First-principles data

hexagonal Zr4InSiC2 in P-6m2, #187, Zr_In× center, 32-atom cell by SG4 → density of states within about 0.4 eV of the Fermi level 0.445 states/eV per atom
rhombohedral CrV2MoO6 in R3, #146 by r2SCAN (remark: not the ground state; doubtful) → largest spin moment on one atom 2.453 μB
tetragonal Ba5Mg4Ga in P4/mmm, #123 by r2SCAN+SOC (remark: doubtful: it includes the strain energy of another functional's geometry) → energy of formation -0.12 eV/atom
orthorhombic Ti5Nb(110) in Amm2, #38, 7.8 Å film by r2SCAN → calculated band gap 0.00 eV
TiMoN in P4/nmm, Sb substituting for Mo, 1 in 8 by PBEsol → density of states within about 0.4 eV of the Fermi level 0.597 states/eV per atom
CoCuInBi in Pmc21, (010) surface, 5.5 Å film by PBEsol+SOC → net moment 0.16 μB/atom
HfCoSi2 in Cmcm, (001) surface, 3.9 Å film by HSE06 → work function 4.66 eV
cubic VCrRuGa in F-43m, #216 by r2SCAN (remark: doubtful) → density of states within about 0.2 eV of the Fermi level 0.506 states/eV per atom, mean Fermi velocity 2.977 10⁵ m/s, spin polarisation near the Fermi level -92.82 %, largest spin moment on one atom 2.771 μB